Simulation summary

non-crystalline SiO2 with 4.1 surface OH groups per square nanometer, reaction Mo(CO)6 → Mo(CO)5* + CO at a full inhibitor layer of methanesulfonic acid (bound by MeSO3H + OH* → CH3SO3* + H2O; 3.4 per nm²), less one molecule per cell,, supercell area 1.45 nm², p_gas = 10 Pa by transition-state theory on HSE06-D3(BJ)//r2SCAN+rVV10 (remark: not checked against measurements; one patch of a glass that a learned potential made; the slab has a lower form; with estimated vibrations) -> Arrhenius activation energy of the reaction from the adsorbed state (250 °C) 1.44 eV, log10 of the rate constant of the reaction from the adsorbed state in s⁻¹ (250 °C) -0.8, log10 of the reverse rate constant in s⁻¹ (250 °C) 12.0, Arrhenius activation energy of desorption of the gaseous product (250 °C) 0.18 eV, log10 of the rate constant of desorption of the gaseous product in s⁻¹ (250 °C) 11.8, log10 of the reaction probability per collision (250 °C) -9.4